Crystal & Space group & Method & Calculated minimum vertical gap between the valence and conduction bands [eV] \\
\hline
Mg$_{3}$Nb$_{2}$O$_{8}$ & I4$_{1}$/a & DFT-HSE06 & 5.35 \\